Computed values

According to HSEsol, the YLuO3(11-20) surface (space group R3c, rhombohedral) (5.7 Å thick layer) has a calculated E_gap of 4.86 eV. At the r2SCAN+SOC level, a neutral Rh vacancy in TiRh2Al (space group I4/mmm) (32-atom cell, from the pure elements) (remark: doubtful: it includes the strain energy of another functional's geometry) shows a defect formation enthalpy ΔHf of 2.47 eV. At the LDA level, the CaMnIrGe2(100) surface (space group I-4m2, tetragonal) (4.0 Å thick layer) shows an average DOS within approximately ±0.2 eV of the Fermi level of 0.668 states/eV per atom, a spin polarization near EF of -4.17 % and a highest spin moment of any atom of 3.866 μB. According to HSE06, the Cs2Ni3S4(110) surface (space group Fmmm, orthorhombic) (5.0 Å thick layer) (remark: doubtful: the cells may differ in a second way, such as a distortion that only some of them made, so their differences needn't come from the stated change) has an ionization potential of 3.35 eV. According to HSE06, Co4Sb4TeS3 (space group P1) (remark: doubtful: it includes the strain energy of another functional's geometry) has a formation energy per atom of -0.29 eV/atom. At the HSE06 level, Nb2CoNi3 (space group P6_3/mmc, hexagonal) (remark: doubtful: it includes the strain energy of another functional's geometry) shows a formation energy per atom of -0.10 eV/atom. At the PBEsol level, MoPd8 (space group I4/mmm, tetragonal) shows a single-crystal elastic constant C33 of 283.9 GPa, a single-crystal elastic constant C44 of 110.5 GPa, a Hill-averaged Poisson ratio of 0.339, an aggregate compressional wave velocity VP of 5.183 km/s, an aggregate shear-wave velocity VS of 2.558 km/s and a ΘD (elastic) of 350.5 K. At the LDA level, Ti3C2O (space group C2/m) shows an average DOS within approximately ±0.4 eV of the Fermi level of 0.346 states/eV per atom. According to HSE06, LaPd6Cu6 (space group C2/m, monoclinic) has an average DOS within approximately ±0.4 eV of the Fermi level of 0.233 states/eV per atom. At the r2SCAN+D3(BJ) level, a sheet of C2N2H5Cl (space group Cmc21) (2 layers) shows an electron effective mass m* of 4.22 m₀. At the r²SCAN level, the Y2Ge5(100) surface (space group Pmmn, orthorhombic) (7.8 Å thick layer) (remark: doubtful) shows an average DOS within approximately ±0.2 eV of the Fermi level of 0.292 states/eV per atom. At the r²SCAN level, Sr2FeRuO6 (space group Fm-3m, cubic) shows an atomic volume of 12.1 Å^3/atom. According to SCAN+rVV10, GeSSe (space group P2_1/c, monoclinic) has an electron effective mass m* of 0.72 m₀. According to HSE06, Cd substituting for In (next to 3 As and 1 Sb) in In3GaAsSb3 (space group R3m) (1 in 12) has a substitutional energy of 0.57 eV. At the r²SCAN level, IrNiO4 (space group P2/c, monoclinic) (remark: doubtful) shows a magnetization M of 0.13 μB/atom. According to HSE06, stannite Cu2HgGeS4 (space group I-42m, tetragonal) has a calculated largest gap near EF of 1.183 eV and a calculated electronic gap between occupied and empty levels of 1.183 eV. As measured, Cu2HgGeS4 (high-temperature orthorhombic, Pmn21) has a band gap of 1.6 eV. At the HSE06 level, the (100) surface of HfPt2Cu (space group I4/mmm) (7.9 Å film) shows a calculated E_gap of 0.00 eV. According to PBEsol, LaZn2GaGe (space group Imm2) has a min. optical phonon freq. at Γ (imag. as negative) of 42.63 cm^-1. At the HSE06 level, Rb2Hg2SnI4 (space group I4/mmm, tetragonal) shows a calculated direct band gap of 1.215 eV. At the r²SCAN level, a neutral Ag-on-In antisite (8-fold site) in AgIn3 (space group Pm-3m) (24-atom cell) (remark: doubtful) shows an average DOS within approximately ±0.4 eV of the Fermi level of 0.388 states/eV per atom. According to BLYP, the (110) surface of Hf4Pd (space group I4/mmm) (4.5 Å film) (remark: doubtful: it includes the strain energy of another functional's geometry) has a surface energy γ of 1.31 J/m². According to r²SCAN, Ba2CaLa3Ge3Sn3 (space group C2, monoclinic) has an average DOS within approximately ±0.4 eV of the Fermi level of 0.676 states/eV per atom and an E_mix (ref. CaLaGeSn and BaLaGeSn, both Amm2) of 14.28 meV atom⁻¹. According to LDA, the point defect Te_Br in a sheet of CuC2NH2Br (25% Te-doped) (remark: doubtful) has an electron work function of 4.57 eV. At the SCAN+rVV10 level, Ba2AuAg3Sn4 (space group P-4m2, tetragonal) shows an average DOS within approximately ±0.4 eV of the Fermi level of 0.459 states/eV per atom. At the r2SCAN+SOC level, the (001) surface of Zr8Au (space group I4/mmm) (8.4 Å film) (remark: doubtful: it includes the strain energy of another functional's geometry) shows a surface energy γ of 1.51 J/m². At the PBEsol level, CuAgCdI4 (space group C2) shows an atomic volume of 33.9 Å^3/atom. At the r²SCAN level, Ir3B2 (space group Fdd2) shows a cell length a of 10.11 Å, a b of 12.09 Å and a unit cell dimension c of 3.888 Å. At the r2SCAN+D3(BJ) level, TiP2S6 (space group R3, rhombohedral) shows a hole effective mass mh* harmonically averaged over directions of 1.218 m₀. According to HSE06+D3(BJ), the point defect Bi_Te (site 1 of 3) in Hf2TiSe3Te3 (space group P3m1, trigonal) (substitution level 1/12) has an average DOS within approximately ±0.4 eV of the Fermi level of 0.189 states/eV per atom. At the MACE-MPA-0+D3(BJ) (machine-learned potential) level, Y2TaNbN4O2 (space group C2, monoclinic) shows a formation energy per atom of -1.97 eV/atom. At the r²SCAN level, the Y3CuAl5(10-10) surface (space group P-62m, hexagonal) (6.0 Å thick layer) shows an electron work function of 3.37 eV. According to r²SCAN, the point defect Zr_Y in MgY2Ag5 (space group I4/mmm, tetragonal) (substitution level 1/8) has a substitutional energy of 1.00 eV.